Formula  Space group  Theory  Shear modulus [GPa]  Young's modulus [GPa]
NaSiH3  Pnma  r²SCAN  9.8  25
Cs2NiCdH6  Fm-3m  r2SCAN+rVV10  11  27
Be11C4N2  P-4m2  r2SCAN+rVV10  151  364
CaFeO2  P4/mmm  r2SCAN+U  66  169
VRh  Cmmm  r²SCAN  99  260
Ca3Al2Si2B12  I4/mmm  r²SCAN  66  169
LuRhIn  Pnma  r²SCAN  26  71
ThCl2F2  P21/m  r2SCAN+rVV10  15.3  40.4
NaInCr2O8·2H2O  C2/m  r²SCAN  21  54
Re2Be3B  P63/mmc  r²SCAN  166.4  418
In2Si2O7  C2/m  r²SCAN  69  182
Ta3ReS6  P63/mcm  r²SCAN  93  227
garnet-type Mn3Al2Ge3O12  -  r2SCAN+U  82  209
LiHfOsSb  F-43m  r²SCAN  82  210
Ho3Pd4Ge4  Immm  GGA-PBE  58  149
TiCrSi  P4/nmm  r²SCAN  63  162
Ca4GdMg4  I4/mmm  GGA-PBE  15  37
Ta3Ru  Pm-3n  r²SCAN  102  268
Li2MnO2F  C2/m  r2SCAN+U  64  158
BaPbTi2O6  I4mm  GGA-PBE  35.5  89
Li2TaNbO4  P-6m2  r²SCAN  115  281
CaCo2Ge2  I4/mmm  r²SCAN  71  174
Tm3Co3Ni4B2  R3m  GGA-PBE  76.4  196
Sc4Zr3O12  R3  GGA-PBE  73  193